DFT results

| compound | case | theory | length of the shortest adsorbate-to-surface O-Ge bond [angstrom] | largest change in carbon-oxygen bond length on adsorption [angstrom] | largest change in oxygen-hydrogen bond length on adsorption [angstrom] |
|---|---|---|---|---|---|
| EtCOOH adsorbed on bare Ge(100), with buckled dimers (p(2×2)) | coverage 0.78 per nm², intact | r2SCAN+rVV10 | 2.04 | -0.052 | 0.038 |